Computed values

wurtzite SiGe (P6_3mc) was studied in WC, where its volume equals 21.2 Å³/atom. Within HSEsol, Ge3Si (P6_3mc) ((0001)-plane biaxial strain: -2.4%) is found to have a calculated smallest direct gap of 1.181 eV. Ti3Co3Ge2Si (P-62m) ((0001)-plane biaxial strain: +1%) was studied in PW91, where its net magnetic moment equals 0.12 μB/atom. Within GGA-PBEsol, TaNbCo6 (P4/mmm) ((001)-plane biaxial strain: -1.6%) is found to have a volume of 11.4 Å³/atom. Within r²SCAN, Sr2HfSnO6 (I4/m) is found to have a calculated band gap of 4.59 eV. TiGe3O8 (C2/m) (+1% biaxial strain in the (010) plane) was studied in r²SCAN, where its hole mass (harmonic mean over directions) equals 1.495 m_e, its energy relative to the unstrained cell equals 2.092 meV/atom and its mean in-plane stress, positive in tension equals 3.846 GPa. Within LDA+U, a two-dimensional (2D) nanosheet of NiClI (+1.2% in-plane biaxial strain) (remark: doubtful) is found to have a largest spin moment on one atom of 1.532 μB. Mg3ZnO4 (Cmmm) ((001)-plane biaxial strain: -2%) was studied in GGA-PBEsol, where its longest distance from Mg to its first shell of neighbours equals 2.105 Å and its strain normal to the (001) plane equals 1.161 %. RhCu (P6_3/mmc) was studied in GGA-PBE (remark: doubtful), where its net magnetic moment equals 0.14 μB/atom. Co4GeSn (P-6m2) was studied in GGA-PBE, where its net magnetic moment equals 0.39 μB/atom. Within r²SCAN, CdNi3O4 (Pm-3m) (remark: doubtful) is found to have a largest spin moment on one atom of 1.701 μB. lithium hydrosulfide (Ama2) (applied [001]–[010] shear of +2.25%) was studied in PW91, where its mean electronic relative permittivity equals 3.189 and its long-wavelength refractive index (mean over directions) equals 1.786.